DFT results

[r2SCAN+rVV10] AgIn₄AlSe₈ in P-42m: elastic shear modulus = 15.6 GPa, Young's modulus = 40.5 GPa, Poisson's ratio = 0.30, density ρ = 5.26 g cm⁻³, bulk modulus = 33.4 GPa, Ranganathan–Ostoja-Starzewski anisotropy index = 0.90
[r2SCAN] Sr₂RhTiO₆ in C2/m: magnitude of e²qQ/h at the Ti site = 0.840 MHz, highest-frequency Ti NQR line = 0.174 MHz
[r2SCAN+rVV10] C12H13IN2O4 in P21: effective mass of electrons along the crystallographic a axis = 1.3 m_0
[r2SCAN] Li₂Nb₂OsIrGa₂ in P-4m2: resistivity × MFP, worst axis = 14.0 ×10⁻¹⁶ Ω m²